crystal  space group  method  plasma frequency [eV]  rms Fermi velocity [×10⁵ m/s]  resistivity times mean free path [×10⁻¹⁶ Ω m²]  lowest plasma frequency [eV]  highest plasma frequency [eV]  resistivity times mean free path along best axis [×10⁻¹⁶ Ω m²]
rhombohedral Ni3Pd3Se8  R-3m, #166  r2SCAN  2.82  3.34  22.5  2.81  2.83  21.7